Simulation summary

Calculations on monoclinic Ni3Sb2Te2 [Cm, monoclinic] with r2SCAN yield a resistivity at 300 K of a square wire 8 nm wide in r2SCAN of 30.2 μΩ cm.
With r2SCAN, we obtain for rocksalt thorium nitride [Fm-3m, cubic] a resistivity at 300 K of a square wire 8 nm wide in r2SCAN of 30.5 μΩ cm.
Calculations on monoclinic TiNb4Se2S2 [C2/m, monoclinic] with r2SCAN yield a resistivity at 300 K of a square wire 8 nm wide in r2SCAN of 85.3 μΩ cm.
Calculations on tetragonal Sc8InS4 [I4/m, tetragonal] with r2SCAN yield a resistivity at 300 K of a square wire 8 nm wide in r2SCAN of 45.2 μΩ cm.